DFT results

clean (-111) face of ZrO2 in the monoclinic phase, surface Zr atom (bonded to 6 O, and to F of the adsorbate; 0.9 Å below the adsorbate-free surface's top heavy atom; one of 3 alike) beside reacted SF4 (split into F3S (on O and Zr) and F (on Zr)), adsorbed at a surface density of 0.75 × 10¹⁴ per cm²
functional: HSE06 ΔSCF on r2SCAN+rVV10 geometries
remark: its lab check passed, but had no case like this; its calibration, in a metal, may not carry over; other products may be lower; less sure for a transition metal in a compound
Zr 3d5/2 core ionization energy (relative to the vacuum level of the surface with no adsorbate, calibrated using one experimental peak): 186.85 eV